Calculated properties

Formula & System & Functional & Remark & Result \\
\hline
gaseous MoF4(NH2) & name: amidotetrafluoromolybdenum & binary-encounter-Bethe (BEB) theory on G0W0 levels//ωB97X-D3(BJ) & not checked against measurements & peak value of the total electron ionisation cross-section Q_ion 11.7 Å²; electron energy at the ionization cross section maximum 106 eV \\
gaseous InBr3(PMe3) & name: tribromo(trimethylphosphine)indium & binary-encounter-Bethe (BEB) theory on G0W0 levels//ωB97X-D3(BJ) & this method missed its lab check & peak value of the total electron ionisation cross-section Q_ion 30.1 Å² \\
gaseous Se(OH)(OtBu) & name: (tert-butoxo)(hydroxo)selenium & binary-encounter-Bethe (BEB) theory on Hartree-Fock orbitals with an ωB97M-V threshold & this method missed its lab check & peak value of the total electron ionisation cross-section Q_ion 17.1 Å² \\
gaseous SiMe2(OMe) & name: methoxodimethylsilicon & binary-encounter-Bethe (BEB) theory on Hartree-Fock orbitals with an ωB97M-V threshold & this method missed its lab check & peak value of the total electron ionisation cross-section Q_ion 13.3 Å² \\